HSE06 gives the YPt<sub>2</sub>Cu<sub>2</sub>(100) surface [I4/mmm] (3.7 Å film) (remark: doubtful) a density of states within about 0.2 eV of the Fermi level of 0.444 states/eV per atom.

r²SCAN gives zinc incorporated on the silicon sublattice (Zn<sub>Si</sub>) (site 1 of 8) in 24R-silicon carbide [R3m] (4.17% Zn) (remark: doubtful: the moment doesn't fit the electron count, so bands are partly filled on this k-mesh) a net spin moment of the cell of 1.75 μB and a largest spin moment on one atom of 0.308 μB.